Computed values

Q: What does DFT (r2SCAN) give for CGa2Ti6 [P-62m]?
A: The shear modulus G is 99.8 GPa, the Young's modulus (Y) is 243 GPa, the Poisson coefficient is 0.22, the calculated density is 5.48 g cm⁻³, the bulk modulus is 144 GPa and the Ranganathan–Ostoja-Starzewski anisotropy index is 0.16.

Q: What does r²SCAN+U give for trirutile F6Fe2Li [P4_2nm]?
A: The shear modulus G is 34.9 GPa, the Young's modulus (Y) is 91.4 GPa, the Poisson coefficient is 0.31, the calculated density is 3.82 g cm⁻³, the bulk modulus is 79.5 GPa and the Ranganathan–Ostoja-Starzewski anisotropy index is 1.1.

Task: estimate the DFT (r2SCAN) result for HoCuPb [P63mc].
Answer: mean interband ε″ (800–2500 nm) 13

Task: estimate the r²SCAN+rVV10 result for ClRhSe [P3m1].
Answer: ab-plane effective electron mass 1.1 mₑ and electron effective mass along the c axis 1.1 mₑ